Cu$_3$Sn (11$\bar{2}$0) surface [P6$_3$/mmc], slab thickness = 5.5 Å | DFT-HSE06 | calculated E$_g$: 0.00 eV; vs experiment: bulk Cu3Sn (phase not stated): band gap = 0 eV (a metal, no gap)